Calculated properties

Crystal  Case  Theory  Remark  Result
amorphous Al2O3 on monolayer WSe2  Al atom (bonded to 6 O at 1.81 to 2.08 Å; 2.0 Å from the defect's centre; 3.4 Å into the amorphous Al2O3 from the interface) at an O dangling bond (backed by one Al) (charge -1; 1.7 Å into the amorphous Al2O3 from the interface) in a stack  r2SCAN ΔSCF on HSE06+D3(BJ) geometries  atoms' shifts narrowly missed their lab check; one small model of the interface; includes a wider rearrangement of the stack; a bond of the stack has broken; the defect has rebonded away from its first site; the frozen core made Al's shifts 12% off in test molecules  Al 2p CLS vs. mean BE inside defect-free a-Al₂O₃ -0.74 eV
amorphous Al2O3 between TaN(001) electrodes with 4.8 more O per nm²  Al atom (bonded to 5 O at 1.75 to 1.99 Å; bonded to the added O; 3.8 Å into the amorphous Al2O3 from the electrode's outer plane) at interstitial O (2.0 Å into the amorphous Al2O3 from the electrode's outer plane) in a stack  PBEsol ΔSCF on r2SCAN geometries  atoms' shifts narrowly missed their lab check; one small model of the interface; the stack has a lower, rebuilt form; includes a wider rearrangement of the stack; atoms move off their sites; the shift's zero is unsure by a few tenths of an eV; the frozen core made Al's shifts 12% off in test molecules  Al 2p binding energy shift with respect to the average in defect-free amorphous Al₂O₃ at 3–5.5 Å from the metal -0.71 eV; Al 2p binding energy shift due to initial-state effects, taking as reference the mean line 3 to 5.5 Å from the metal in the defect-free amorphous Al₂O₃ layer -0.73 eV; final-state component of the Al 2p CLS vs. the mean line in defect-free a-Al₂O₃ at 3–5.5 Å from the metal 0.02 eV
non-crystalline Al₂O₃ layer over a non-crystalline InGaZn₄O₇ underlayer  Al atom (bonded to 4 O at 1.69 to 1.95 Å; 3.2 Å from the defect's centre; 0.3 Å into the amorphous InGaZn4O7 from the interface) at an O vacancy (charge 0; 1.0 Å into the amorphous InGaZn4O7 from the interface) in a stack  PBEsol ΔSCF on HSE06 geometries  atoms' shifts narrowly missed their lab check; one small model of the interface; includes a wider rearrangement of the stack; atoms move off their sites; the frozen core made Al's shifts 12% off in test molecules; includes this model's interface dipole  Al 2p CLS vs. mean BE inside defect-free a-Al₂O₃ 0.21 eV; Al 2p core-level shift in the initial-state approximation, relative to the average for atoms inside the amorphous Al₂O₃ in the absence of the defect 0.48 eV; core-hole relaxation contribution to the Al 2p chemical shift vs. the defect-free a-Al₂O₃ interior average -0.27 eV
alpha-Al₂O₃  lanthanum substitutional on aluminum paired with a zinc substitutional on aluminum, charge -1, atom: Al with 6 O at 1.84 to 1.98 Å, 2.8 Å from the defect  HSE06 ΔSCF on r2SCAN geometries  such values missed their lab check, which had only other elements  ΔE_B(Al 2p) relative to the perfect crystal -0.66 eV